Simulation summary

Calculations on LiCaSb (I4/mmm) with GGA-PBEsol yield a DOS near EF (about ±0.2 eV) of 0.277 states/eV per atom, an isotropic shear modulus μ (Hill approximation) of 21.65 GPa, a modulus of elasticity (Hill average) of 54.25 GPa, a C11 of 69.09 GPa, a C12 of 31.99 GPa and a C13 of 12.40 GPa.